Calculated properties

We ran r2SCAN on r2SCAN+rVV10 geometries on a surface W atom (bonded to 10 W, and to 2 C of the adsorbate; level with the adsorbate-free surface's top heavy atom) beside intact adsorbed W(CO)6 on adsorbate-free W(110) (areal coverage of 0.88 per square nanometer) (remark: partly dissociated, with a bond stretched by over 18%; at best metastable, as a reacted form is lower) and found that its atoms-in-molecules (AIM) charge on W in the ground state is 0.33 e and its final-state partial charge on W from Bader analysis, including the charge of the core hole is -0.27 e.